Computed values

reactant complex (RC) for the insertion reaction MoF5 + SiF2 → Mo(SiF3)F4 in the gas phase, multiplicity = 2
functional: PW6B95-D3(BJ)//ωB97X-D3(BJ)
remark: not checked against measurements
enthalpy at 298 K relative to the separated reactants: -63.9 kJ/mol